Computed values

orthorhombic TlSbO4 (100) in #65, 10.3-Å-thick slab / SOGGA / electron work function 6.9 eV
MnNi4Ge, (100) film, thickness: approx. 11 Å, indexing: ordered cell, substitution: Au for outermost Ni / DFT-HSE06 / calculated band-gap energy 0.0 eV
Mg3SnSTeSe2 in Cm / DFT-PBEsol / median of the optical transition energies 3.741 eV / mixing energy relative to Mg3SnSSe3 and Mg3SnSTe3 in the Cm structure 12.17 meV atom⁻¹ / hole eff. mass (directional harmonic avg.) 0.408 m₀
trigonal Ba2YS3 (11-20) in #164, 12.5-Å-thick slab / HISS / calculated band-gap energy 0.0 eV
Ta3Nb2N5 in P-6m2, neutral Ta-on-Nb antisite, 40-atom cell, from the pure elements / PET-OMat-S (machine-learned potential) / defect formation energy -0.1 eV
Ti5CrRh4 in P4/mmm, (110) surface, 8.4 Å film / DFT-r2SCAN (remark: doubtful) / surface formation energy 1.9 J/m²
HfRu3C in Pm-3m, Sc substituting for Hf, 1 in 8 / DFT-r2SCAN / lattice constant a 4.059 angstrom / mean dopant–neighbour distance over the 12 closest atoms 2.891 angstrom / change in average atomic volume -0.035 %
monoclinic Pd4Au4Bi in #12 / DFT-HSE06 / calculated band-gap energy 0.0 eV